DFT results

Compound; Space group; Method; Calculated band gap Eg [eV]
Ge2SeS2; Cc; revPBE0; 2.89